HSE06 on r²SCAN geometries run on amorphous oxide with a metal composition of In:Ga:Zn = 3:2:1, O atom (bonded to 3 In and 1 Zn at 2.00 to 2.27 Å), defect-free, quenched sample 7 (remark: such values missed their lab check; a learned potential made the glass; the sign means little, as η is near 1) finished: ¹⁷O quadrupole coupling C_Q (eQV_zz/h) = -1.56 MHz
r2SCAN meta-GGA run on amorphous In-Ga-Zn oxide (In:Ga:Zn = 2:3:1), O atom (bonded to 1 In, 2 Ga and 1 Zn at 1.91 to 2.22 Å), defect-free, quenched sample 7 (remark: such values missed their lab check; a learned potential made the glass; the sign means little, as η is near 1) finished: ¹⁷O quadrupole coupling C_Q (eQV_zz/h) = 2.72 MHz, η_Q = 0.90